When PdPtF6 in #148 is calculated with HSE06 (remark: doubtful: it relaxed to a cell whose proportions differ from the given one's by over 8%), the min. optical phonon freq. at Γ (imag. as negative) is -1646 cm-1.